With AM05, we obtain for Cs$_{3}$LiBr$_{4}$ (Pm-3m, No. 221) a highest Γ-point phonon frequency of the simulation cell of 95.72 cm⁻¹.
Calculations on SiGeO4 (Pnc2) with GGA-PBEsol yield a highest Γ-point phonon frequency of the simulation cell of 843.4 cm⁻¹ and a formation energy referenced to the Pbcn phases of GeO$_{2}$ and SiO$_{2}$ of 19.77 meV atom⁻¹.
Calculations on LaAgPt2Al2 (Cccm) with r²SCAN yield a highest Γ-point phonon frequency of the simulation cell of 365.8 cm⁻¹.
Calculations on Zr$_{2}$AgCu (P4mm, No. 99) with PET-OMat-S (machine-learned potential) yield a highest Γ-point phonon frequency of the simulation cell of 219.0 cm⁻¹.